Simulation summary

r2SCAN meta-GGA gives Ag2RhF8 in C2/m a T_N of 51 K, a mean-field ordering temperature of 111 K, a Weiss temperature of 43 K, a total magnon bandwidth W_mag of 100 meV, a max. magnon speed of 14 km s⁻¹ and a lowest magnon velocity of 4.0 km s⁻¹.
r²SCAN+rVV10 predicts that Mn3PSe8 in R-3m (remark: Some of its fitted couplings may be false, so none of these values can be relied on) has a T_N of 241 K, a mean-field ordering temperature of 390 K, a Weiss temperature of 346 K, a total magnon bandwidth W_mag of 127 meV, a max. magnon speed of 7.4 km s⁻¹ and a lowest magnon velocity of 3.8 km s⁻¹.
r²SCAN+U gives CsTlNiF6 in Imma a T_N of 30 K, a mean-field ordering temperature of 84 K, a Weiss temperature of -84 K, a total magnon bandwidth W_mag of 22 meV, a max. magnon speed of 12 km s⁻¹ and a lowest magnon velocity of 3.6 km s⁻¹.
r²SCAN+U predicts that Ba2LaMoO6 in C2/m has a T_N of 20 K, a mean-field ordering temperature of 42 K, a Weiss temperature of -43 K, a total magnon bandwidth W_mag of 22 meV, a max. magnon speed of 16 km s⁻¹ and a lowest magnon velocity of 1.7 km s⁻¹.